DFT results

Within PBEsol ΔSCF on r2SCAN+rVV10 geometries, a surface O atom (bonded to 2 Hf, and to Al of the adsorbate; 1.0 Å below the adsorbate-free surface's top heavy atom) beside the adsorbed product of the step O-H* + AlEt3 → O-AlEt2* + C2H6 on amorphous HfO2 bearing 6.7 OH groups per square nanometer (at a coverage of 0.84/nm²) (remark: its lab check passed, but had no case like this; one small patch, and a learned potential made the glass; the product may have lower forms) is found to have an O 1s core-electron binding energy (CEBE) from the adsorbate-free substrate's vacuum level on a scale anchored to one measured line of 534.85 eV and a XPS chemical shift of O 1s from the substrate component of 0.34 eV.
Within r2SCAN ΔSCF on r2SCAN+rVV10 geometries, an O atom (bonded to H and C, and to Si of the surface) of intact adsorbed EtOH on dried amorphous SiO2 substrate with exposed, strained silicon sites and 1.4 × 10¹⁴ free OH groups per cm² (at a coverage of 0.69/nm²) (remark: its lab check passed, but had no case like this; one small patch, and a learned potential made the glass; the surface is metastable, as it has a lower form) is found to have an O 1s core-electron binding energy (CEBE) from the adsorbate-free substrate's vacuum level on a scale anchored to one measured line of 541.19 eV, a XPS chemical shift of O 1s from the substrate component of 3.02 eV, an initial-state term of ΔEB(O 1s) relative to the substrate line of 2.75 eV and a final-state component of the O 1s CLS (referenced to the substrate line) of 0.27 eV.
An O atom (in ClMoO2; bonded to Mo, and to Ge of the surface) of the adsorbed product of the step MoO2Cl2 → MoO2Cl* + Cl* on bare Ge(100) slab with p(2×2) dimer buckling (at a coverage of 0.78/nm²) was studied in PBEsol ΔSCF on r2SCAN+rVV10 geometries (remark: its lab check passed, but had no case like this; the product may have lower forms; less sure, as electrons probably drifted into a level that the hole pulls down), where its O 1s core-electron binding energy (CEBE) from the adsorbate-free substrate's vacuum level on a scale anchored to one measured line equals 535.21 eV.
An O atom (bonded to H and C, and to Ta of the surface) of intact adsorbed iPrOH on clean c-TaN(100) with a distorted structure (at a coverage of 0.65/nm²) was studied in PBEsol ΔSCF on r2SCAN+rVV10 geometries (remark: its lab check passed, but had no case like this; the thin slab distorts; the surface is metastable, as it has a lower form; the slab is probably too thin, so it may be 0.4 eV off), where its O 1s binding energy (referenced to the Fermi level, calibrated to one measured line) equals 534.29 eV.
Within RPBE ΔSCF on r2SCAN+rVV10 geometries, a surface O atom (bonded to 3 Mo, and to Si of the adsorbate; 0.3 Å above the adsorbate-free surface's top heavy atom) beside reacted SiMe3(OEt) (split into C3H9Si (on O) and C2H5O (on Mo)) on Mo(110) surface with a 1/2 ML (2×1) oxygen overlayer in threefold sites (at a coverage of 0.89/nm²) (remark: its lab check passed, but had no case like this; other products may be lower) is found to have an O 1s binding energy (referenced to the Fermi level, calibrated to one measured line) of 531.44 eV.
Within PBEsol ΔSCF on r2SCAN+rVV10 geometries, an O atom (bonded to C and Si; accepting an H bond from O; one of 3 alike) of intact adsorbed Si(OEt)4 on amorphous InGaZnO4 with 6.9 OH per nm² (coverage 0.86 per nm²) (remark: its lab check passed, but had no case like this; one small patch, and a learned potential made the glass; the surface is metastable, as it has a lower form; partly dissociated, with a bond stretched by over 18%; a bond of the surface opens) is found to have an O 1s core-electron binding energy (CEBE) from the adsorbate-free substrate's vacuum level on a scale anchored to one measured line of 536.21 eV and a XPS chemical shift of O 1s from the substrate component of 1.57 eV.
An O atom (bonded to 2 Hf at 2.03 to 2.13 Å and 1 Ti at 2.08 Å; 2.8 Å from the defect's centre; 2.1 Å into the amorphous HfO2 from the electrode's outer plane) at an O vacancy (2.1 Å into the amorphous HfO2 from the electrode's outer plane) in a stack of amorphous HfO2 and amorphous SiO2 between TiN(001) electrodes with 1.7 more O per nm² was studied in r2SCAN ΔSCF (remark: atoms' shifts narrowly missed their lab check; one small model of the interface; includes a wider rearrangement of the stack; atoms move off their sites; the oxide's binding energies are probably too high), where its O 1s binding energy relative to the Fermi level, calibrated to one measured line equals 530.50 eV.
Within r2SCAN ΔSCF on r2SCAN+rVV10 geometries, an O atom (in C2H2F3O2; bonded to H and C) of reacted CF3COOH (turned into C2H2F3O2 (with H from the slab, on Si)) on (2×1)-reconstructed Si0.5Ge0.5(100) with each dimer atom capped by a single H (at a coverage of 0.82/nm²) (remark: one random arrangement of the alloy; other products may be lower) is found to have an O 1s core-electron binding energy (CEBE) from the adsorbate-free substrate's vacuum level on a scale anchored to one measured line of 538.04 eV.
Within HSE06 ΔSCF on r2SCAN+rVV10 geometries, a surface O atom (bonded to 2 Zr, and to Cl of the adsorbate; 0.1 Å above the adsorbate-free surface's top heavy atom) beside reacted Cl2 (split into Cl (on O) and Cl (on Zr)) on bare monoclinic ZrO2(-111) (coverage 0.75 per nm²) (remark: its lab check passed, but had no case like this; other products may be lower; less sure, as electrons probably drifted into a level that the hole pulls down) is found to have an O 1s core-electron binding energy (CEBE) from the adsorbate-free substrate's vacuum level on a scale anchored to one measured line of 537.41 eV and a XPS chemical shift of O 1s from the substrate component of 2.23 eV.
Within HSE06 ΔSCF on r2SCAN+rVV10 geometries, a surface O atom (bonded to H and Si, and to Mo of the adsorbate; donating an H bond to O; level with the adsorbate-free surface's top heavy atom) beside intact adsorbed MoO2Cl2 on OH/H-terminated Si(100)-(2×1) (one of each per dimer, all OH on the same side of the dimer row) (at a coverage of 0.85/nm²) (remark: its lab check passed, but had no case like this; at best metastable, as a reacted form is lower) is found to have an O 1s core-electron binding energy (CEBE) from the adsorbate-free substrate's vacuum level on a scale anchored to one measured line of 537.31 eV.
Within HSE06 ΔSCF on r2SCAN+rVV10 geometries, a surface O atom (bonded to 3 Y; 0.5 Å below the surface's top heavy atom; one of 9 alike) of fluorinated bixbyite Y2O3(111) surface (3.1 bridging F/nm²) (remark: its lab check passed, but had no case like this) is found to have an O 1s CEBE (vs. vacuum, calibrated to one measured line) of 533.45 eV and a XPS chemical shift of O 1s from the substrate component of -0.47 eV.
An O atom (in C2H5O3Zn; bonded to O and Zn) of the adsorbed product of the step O-ZnEt* + O3 → O-Zn(OOOEt)* (earlier: ZnEt2 binds at O-H and loses Et as C2H6) on hydroxyl-terminated wurtzite ZnO(0001) with bridging OH at a surface density of 5.6 nm⁻² (at a coverage of 0.92/nm²) was studied in r2SCAN ΔSCF on r2SCAN+rVV10 geometries (remark: its lab check passed, but had no case like this; the slab has an unscreened polarization field; the slab's own field lowers the top's lines by roughly 0.2 eV against the substrate's; the product may have lower forms), where its O 1s core-electron binding energy (CEBE) from the adsorbate-free substrate's vacuum level on a scale anchored to one measured line equals 535.05 eV, its XPS chemical shift of O 1s from the substrate component equals 1.77 eV and its initial-state term of ΔEB(O 1s) relative to the substrate line equals 0.85 eV.
A surface O atom (bonded to Ga, and to Si of the adsorbate; 0.1 Å below the adsorbate-free surface's top heavy atom) beside the adsorbed product of the step O-H* + SiMe3(NMe2) → O-SiMe3* + HNMe2 on GaAs(110), with one OH on each top Ga and one H on each top As (coverage 0.74 per nm²) was studied in r2SCAN ΔSCF on r2SCAN+rVV10 geometries (remark: its lab check passed, but had no case like this; the surface is metastable, as it has a lower form; the product may have lower forms), where its O 1s core-electron binding energy (CEBE) from the adsorbate-free substrate's vacuum level on a scale anchored to one measured line equals 534.96 eV.
Within RPBE ΔSCF on r2SCAN+rVV10 geometries, an O atom (bonded to C and Si; one of 2 alike) of intact adsorbed Si(OEt)4 on clean Ir(111) (at a coverage of 0.98/nm²) (remark: its lab check passed, but had no case like this) is found to have an O 1s binding energy (referenced to the Fermi level, calibrated to one measured line) of 532.15 eV.
Within r2SCAN ΔSCF on r2SCAN+rVV10 geometries, a surface O atom (bonded to Al, and to Mo of the adsorbate; 0.7 Å above the adsorbate-free surface's top heavy atom) beside intact adsorbed MoF6 on clean α-Al2O3(0001) slab (at a coverage of 0.73/nm²) (remark: its lab check passed, but had no case like this; partly dissociated, with a bond stretched by over 18%; at best metastable, as a reacted form is lower; a bond of the surface opens; less sure, as electrons probably drifted into a level that the hole pulls down) is found to have an O 1s core-electron binding energy (CEBE) from the adsorbate-free substrate's vacuum level on a scale anchored to one measured line of 537.06 eV, a XPS chemical shift of O 1s from the substrate component of 1.72 eV and a final-state component of the O 1s CLS (referenced to the substrate line) of -0.87 eV.
Within PBEsol ΔSCF on r2SCAN+rVV10 geometries, an O atom (bonded to C, and to Si of the surface; accepting an H bond from O) of intact adsorbed acetylacetone (enol) on CoSi2(111) without adsorbates, its outer trilayer consisting of one Co plane between two Si planes (at a coverage of 0.91/nm²) (remark: its lab check passed, but had no case like this) is found to have an O 1s binding energy (referenced to the Fermi level, calibrated to one measured line) of 531.40 eV.